[PBEsol] BaMn3As3 in P63/m, (0001) surface, 10.2 Å film: DOS within ~0.2 eV of EF = 0.726 states/eV per atom, spin polarisation of the electronic states near the Fermi level = 45.19 %, largest local spin magnetic moment μ_spin = 0.737 Bohr magnetons
[PBEsol+DMFT] 2H-MoSe2, Li incorporated on the Mo sublattice, 1-in-8 replacement: max. long-lived d moment (PM state) = 0.372 Bohr magnetons, maximum instantaneous local moment of a d shell = 1.797 Bohr magnetons
[LDA] rhombohedral Ni3Se2(0001) slab in R32, film thickness 19.0 Å: DOS within ~0.2 eV of EF = 0.655 states/eV per atom
[r2SCAN] C2 Ta1 Zr2 in C2/c, neutral C vacancy, simulation box of 30 atoms: mean radial displacement of the defect's first coordination shell (positive outward) = 0.063 Å, displacement d_max of the most displaced host atom = 0.117 Å